DFT results

| Crystal | Symmetry | Case | Functional | Remark | Defect formation energy [eV] |
|---|---|---|---|---|---|
| hexagonal ordered W0.5Mo0.5SeTe | P-6m2, no. 187 | neutral Te_W, pure-element reservoirs, 24-atom supercell | GGA-PBE | doubtful: it includes the strain energy of another functional's geometry | 4.5 |
| tetragonal ordered Hf0.75Zr0.25O2 | P-42m, no. 111 | neutral v_Hf (site 2 of 2), pure-element reservoirs, 24-atom supercell | MACE-MPA-0 (machine-learned potential) | - | 16.2 |
| hexagonal TaMo3S8 | P-6m2, no. 187 | neutral H_i, pure-element reservoirs, 36-atom supercell | vdW-DF-cx | doubtful: it includes the strain energy of another functional's geometry | 1.2 |
| tetragonal RuRhAl2 | P4/mmm, no. 123 | neutral v_Ru, pure-element reservoirs, 32-atom supercell | MACE-MPA-0 (machine-learned potential) | - | 1.8 |
| wurtzite gallium mononitride | - | neutral H_i, supercell size: 36 atoms, chemical potential limit: Ga-rich | GGA-PBEsol | - | 2.9 |
| WRu3O8 | Pmmm | neutral O vacancy (site 2 of 4), 24-atom cell, from the pure elements | r²SCAN | doubtful: the cells may differ in a second way, such as a distortion that only some of them made, so their differences needn't come from the stated change | 3.9 |
| corundum-type gallium sesquioxide | - | neutral v_O, supercell size: 40 atoms, chemical potential limit: O-rich | MACE-MPA-0 (machine-learned potential) | - | 4.8 |
| C54 titanium disilicide | Fddd, no. 70 | neutral N_i, (001) biaxial strain ε = +2.4%, 36-atom cell, Si-rich limit | SevenNet-l3i5 (machine-learned potential) | - | 0.8 |
| rhombohedral PbCdSSe | R3m, no. 160 | neutral S_Se, pure-element reservoirs, 28-atom supercell | LDA | - | -0.3 |
| zinc blende cadmium(II) selenide | F-43m, no. 216 | neutral v_Se, supercell size: 32 atoms, chemical potential limit: Se-rich | LDA | - | 2.8 |
| orthorhombic ordered Sn0.25Ge0.25Si0.5O2 | Cmm2, no. 35 | neutral v_O (next to 1 Ge, 1 Si and 1 Sn), pure-element reservoirs, 24-atom supercell | MACE-MPA-0+D3(BJ) (machine-learned potential) | - | 5.2 |
| NiTe2 | Pa-3 | neutral Ni vacancy, 24-atom cell, Te-rich | LDA | doubtful: it includes the strain energy of another functional's geometry | 0.3 |